{"compound": "SiGe", "space_group": "P6₃mc, no. 186", "system": "-0.5% biaxial strain in the (10-10) plane", "method": "Tersoff (force field)", "volume per atom [Å3/atom]": 21.1}
{"compound": "In₂Al₂P₃As", "space_group": "R3m, no. 160", "system": "-1.5% biaxial strain in the (0001) plane", "method": "GFN1-xTB (tight binding)", "volume per atom [Å3/atom]": 23.6}
{"compound": "HfTiCu", "space_group": "P4/nmm, no. 129", "method": "vdW-DF2", "volume per atom [Å3/atom]": 18.0}
{"compound": "Ru₂Ir₃Ag", "space_group": "P4/mmm, no. 123", "method": "DFT-LDA", "volume per atom [Å3/atom]": 14.0}
{"compound": "SnHfO3", "space_group": "R3m", "system": "started as R3m", "method": "MACE-MPA-0 (machine-learned potential)", "volume per atom [Å3/atom]": 14.9}
{"compound": "YAu₂Al", "space_group": "Fm-3m, no. 225", "method": "AM05", "volume per atom [Å3/atom]": 19.1}
{"compound": "Fr₂PdH₆", "space_group": "Fm-3m, no. 225", "system": "at 4 GPa", "method": "GGA-PBEsol", "volume per atom [Å3/atom]": 16.8}
{"compound": "In₂Ga₂P₃As", "space_group": "R3m, no. 160", "method": "PET-OMat-S (machine-learned potential)", "volume per atom [Å3/atom]": 24.4}